Simulation summary

r2SCAN + SOC predicts that tetragonal Na$_{2}$Mg$_{2}$BiAs (P4mm) has a valence-band spin splitting of 0.00 meV, a magnitude of the conduction-band spin splitting of 31 meV and a conduction-band spin-splitting coefficient α of 1.1 eV Å.
r2SCAN + SOC predicts that rhombohedral NaTlCa$_{2}$Br$_{6}$ (R3) has a valence-band spin splitting of 24 meV, a spin-splitting parameter α of the valence band of 0.12 eV Å, a magnitude of the conduction-band spin splitting of 31 meV and a conduction-band spin-splitting coefficient α of 0.29 eV Å.
r2SCAN + SOC predicts that monoclinic Ba$_{5}$CrN$_{5}$ (C2/m) has a valence-band spin splitting of 0.00 meV, a spin-splitting parameter α of the valence band of 0.00 eV Å, a magnitude of the conduction-band spin splitting of 0.00 meV and a conduction-band spin-splitting coefficient α of 0.00 eV Å.
r2SCAN + SOC predicts that orthorhombic K$_{2}$NaGaSb$_{2}$ (Ibam) has a valence-band spin splitting of 0.00 meV, a spin-splitting parameter α of the valence band of 0.00 eV Å, a magnitude of the conduction-band spin splitting of 0.00 meV and a conduction-band spin-splitting coefficient α of 0.00 eV Å.
r2SCAN + SOC predicts that orthorhombic SrIn$_{2}$O$_{4}$ (Pnma) has a valence-band spin splitting of 0.00 meV, a spin-splitting parameter α of the valence band of 0.00 eV Å, a magnitude of the conduction-band spin splitting of 0.00 meV and a conduction-band spin-splitting coefficient α of 0.00 eV Å.
r2SCAN + SOC gives rhombohedral Ca$_{2}$AtBr$_{3}$ (R$\bar{3}$m) a valence-band spin splitting of 0.00 meV, a spin-splitting parameter α of the valence band of 0.00 eV Å, a magnitude of the conduction-band spin splitting of 0.00 meV and a conduction-band spin-splitting coefficient α of 0.00 eV Å.
r2SCAN + SOC predicts that trigonal NaTiIO$_{6}$ (P$\bar{3}$1c) has a valence-band spin splitting of 0.00 meV, a spin-splitting parameter α of the valence band of 0.00 eV Å, a magnitude of the conduction-band spin splitting of 0.00 meV and a conduction-band spin-splitting coefficient α of 0.00 eV Å.
r2SCAN + SOC gives monoclinic SrZrV$_{2}$O$_{8}$ (C2/m) a valence-band spin splitting of 0.00 meV, a spin-splitting parameter α of the valence band of 0.00 eV Å, a magnitude of the conduction-band spin splitting of 0.00 meV and a conduction-band spin-splitting coefficient α of 0.00 eV Å.
r2SCAN + SOC predicts that monoclinic Tl$_{2}$Pb$_{2}$Te$_{3}$ (C2/m) has a valence-band spin splitting of 0.00 meV, a spin-splitting parameter α of the valence band of 0.00 eV Å, a magnitude of the conduction-band spin splitting of 0.00 meV and a conduction-band spin-splitting coefficient α of 0.00 eV Å.
r2SCAN + SOC gives CaIn2Se4 (Cccm) a valence-band spin splitting of 0.00 meV, a spin-splitting parameter α of the valence band of 0.00 eV Å, a magnitude of the conduction-band spin splitting of 0.00 meV and a conduction-band spin-splitting coefficient α of 0.00 eV Å.
r2SCAN + SOC predicts that triclinic BaY$_{2}$Si$_{2}$O$_{7}$F$_{2}$ (P$\bar{1}$) has a valence-band spin splitting of 0.00 meV, a spin-splitting parameter α of the valence band of 0.00 eV Å, a magnitude of the conduction-band spin splitting of 0.00 meV and a conduction-band spin-splitting coefficient α of 0.00 eV Å.
r2SCAN + SOC gives monoclinic CsCd$_{2}$ScBr$_{8}$ (C2/m) a valence-band spin splitting of 0.00 meV, a spin-splitting parameter α of the valence band of 0.00 eV Å, a magnitude of the conduction-band spin splitting of 0.00 meV and a conduction-band spin-splitting coefficient α of 0.00 eV Å.
r2SCAN + SOC predicts that monoclinic CsLa$_{3}$CCl$_{6}$ (C2/m) has a valence-band spin splitting of 0.00 meV, a spin-splitting parameter α of the valence band of 0.00 eV Å, a magnitude of the conduction-band spin splitting of 0.00 meV and a conduction-band spin-splitting coefficient α of 0.00 eV Å.
r2SCAN + SOC gives rhombohedral Rb$_{3}$In$_{3}$SnO$_{8}$ (R$\bar{3}$m) a valence-band spin splitting of 0.00 meV, a spin-splitting parameter α of the valence band of 0.00 eV Å, a magnitude of the conduction-band spin splitting of 0.00 meV and a conduction-band spin-splitting coefficient α of 0.00 eV Å.
r2SCAN + SOC gives C14H11NO (P-1) a valence-band spin splitting of 0.00 meV, a spin-splitting parameter α of the valence band of 0.00 eV Å, a magnitude of the conduction-band spin splitting of 0.00 meV and a conduction-band spin-splitting coefficient α of 0.00 eV Å.
r2SCAN + SOC gives orthorhombic SrHfS$_{3}$ (Pmc2$_{1}$) a valence-band spin splitting of 7 meV, a spin-splitting parameter α of the valence band of 0.34 eV Å, a magnitude of the conduction-band spin splitting of 0.00 meV and a conduction-band spin-splitting coefficient α of 0.16 eV Å.
r2SCAN + SOC gives monoclinic Tl$_{3}$ThCl$_{7}$ (Cm) a valence-band spin splitting of 0.00 meV, a spin-splitting parameter α of the valence band of 0.09 eV Å, a magnitude of the conduction-band spin splitting of 160 meV and a conduction-band spin-splitting coefficient α of 0.51 eV Å.
r2SCAN + SOC predicts that triclinic C$_{10}$H$_{20}$N$_{6}$NiO$_{8}$S$_{2}$ (P$\bar{1}$) has a valence-band spin splitting of 0.00 meV, a spin-splitting parameter α of the valence band of 0.00 eV Å, a magnitude of the conduction-band spin splitting of 0.00 meV and a conduction-band spin-splitting coefficient α of 0.00 eV Å.
r2SCAN + SOC gives K3YAs2O6 (P-3m1) a valence-band spin splitting of 0.00 meV, a spin-splitting parameter α of the valence band of 0.00 eV Å, a magnitude of the conduction-band spin splitting of 0.00 meV and a conduction-band spin-splitting coefficient α of 0.00 eV Å.
r2SCAN + SOC gives hexagonal ScHCl$_{2}$ (P6$_{3}$/mmc) a valence-band spin splitting of 0.00 meV, a spin-splitting parameter α of the valence band of 0.00 eV Å, a magnitude of the conduction-band spin splitting of 0.00 meV and a conduction-band spin-splitting coefficient α of 0.00 eV Å.
r2SCAN + SOC gives rhombohedral Tl$_{2}$BaZnF$_{6}$ (R$\bar{3}$) a valence-band spin splitting of 0.00 meV, a spin-splitting parameter α of the valence band of 0.00 eV Å, a magnitude of the conduction-band spin splitting of 0.00 meV and a conduction-band spin-splitting coefficient α of 0.00 eV Å.
r2SCAN + SOC predicts that C4H16Cl6N2Sn (Pnnm) has a valence-band spin splitting of 0.00 meV, a spin-splitting parameter α of the valence band of 0.00 eV Å, a magnitude of the conduction-band spin splitting of 0.00 meV and a conduction-band spin-splitting coefficient α of 0.00 eV Å.
r2SCAN + SOC gives TlBS3 (P21/c) a valence-band spin splitting of 0.00 meV, a spin-splitting parameter α of the valence band of 0.00 eV Å, a magnitude of the conduction-band spin splitting of 0.00 meV and a conduction-band spin-splitting coefficient α of 0.00 eV Å.
r2SCAN + SOC gives monoclinic Rb$_{4}$Re$_{6}$S$_{13}$ (C2/c) a valence-band spin splitting of 0.00 meV, a spin-splitting parameter α of the valence band of 0.00 eV Å, a magnitude of the conduction-band spin splitting of 0.00 meV and a conduction-band spin-splitting coefficient α of 0.00 eV Å.